Computed values

compound, theory, hole barrier from BeF2 into ZnV2O6 [eV], electron barrier from ZnV2O6 into BeF2 [eV]
film of BeF2 (10-11) (P3_121) on ZnV2O6 (10-1) (C2/m), r²SCAN+rVV10 with HSE06 band edges, -4.21, 3.27